Simulation summary

bare RuAl(110), F atom (bonded to Mo, and to Al of the surface; F-Mo 2.09 Å, F-surface Al 1.85 Å; one of 2 alike) of intact adsorbed MoF6, coverage 1.00 per nm² | r2SCAN+rVV10 (remark: partly dissociated, with a bond stretched by over 18%; at best metastable, as a reacted form is lower) | height h above the top non-H atom of the adsorbate-free slab 1.9 Å
bare (010) face of beta-Ga$_2$O$_3$, F atom (in C5HF6O2; bonded to C; F-C 1.33 Å; one of 3 alike) of reacted hexafluoroacetylacetone (enol) (split into C5HF6O2 (on Ga and O) and H (on O)), coverage 0.73 per nm² | r2SCAN+rVV10 (remark: the surface is metastable, as it has a lower form; other products may be lower) | height h above the top non-H atom of the adsorbate-free slab 3.7 Å
bare cubic TaN(100), distorted, Cl atom (bonded to Ta of the surface; Cl-surface Ta 2.35 Å) of reacted Cl2 (split into 2 × Cl (on Ta)), coverage 0.65 per nm² | r2SCAN+rVV10 (remark: the thin slab distorts; the surface is metastable, as it has a lower form; other products may be lower) | height h above the top non-H atom of the adsorbate-free slab 2.1 Å
bare Rh(111), C atom (bonded to 3 C and Ru; C-C 1.43 to 1.49 Å, C-Ru 2.21 Å) of intact adsorbed Ru(EtCp)2, coverage 1.01 per nm² | r2SCAN+rVV10 (remark: partly dissociated, with a bond stretched by over 18%) | height h above the top non-H atom of the adsorbate-free slab 3.3 Å
bare Ru(0001), F atom (bonded to Ta; F-Ta 1.88 Å) of intact adsorbed TaF5, coverage 0.99 per nm² | r2SCAN+rVV10 | height h above the top non-H atom of the adsorbate-free slab 4.2 Å
bare (0001) face of beta-Si$_3$N$_4$, Cl atom (bonded to Si, and to Si of the surface; Cl-Si 2.20 Å, Cl-surface Si 2.26 Å; one of 2 alike) of intact adsorbed SiCl4, coverage 0.67 per nm² | r2SCAN+rVV10 (remark: the surface is metastable, as it has a lower form; at best metastable, as a reacted form is lower) | height h above the top non-H atom of the adsorbate-free slab 1.5 Å
Ir(111), with a quarter layer of O in fcc hollows (2×2), C atom (bonded to N and 2 C; C-N 1.35 Å, C-C 1.39 to 1.41 Å) of intact adsorbed benzotriazole, coverage 0.98 per nm² | r2SCAN+rVV10 | height h above the top non-H atom of the adsorbate-free slab 3.0 Å
bare Pnma-NiSi(010) (shortest cell edge along b), Cl atom (bonded to Si of the surface; Cl-surface Si 2.18 Å) of reacted GeCl4 (split into Cl3Ge (on Ni and Si) and Cl (on Si)), coverage 0.89 per nm² | r2SCAN+rVV10 (remark: the thin slab distorts; the surface is metastable, as it has a lower form; other products may be lower) | height h above the top non-H atom of the adsorbate-free slab 2.1 Å